Calculated properties

| crystal | system | theory | remark | E_act (adsorbed reactants → TS) [eV] |
|---|---|---|---|---|
| α-cristobalite SiO2(101) slab terminated by 4.9 single Si–OH groups per nm² of surface | etch step (*O)3Si(CF3) + HCl(g) → (*O)3SiCl + CHF3(g) (HCl replacing CF3), 1.63 nm² cell | HSE06-D3(BJ)//r²SCAN+rVV10 with a CCSD(T) cluster correction | r2SCAN+rVV10 missed its lab check on barriers | 3.08 |